Calculated properties

Crystal; Method; Shortest N–W bond length between adsorbate and surface [Å]; Intra-adsorbate N–H bond length [Å]
NH₂ adsorbed on the W(110) surface; rev-vdW-DF2; 2.17; 1.02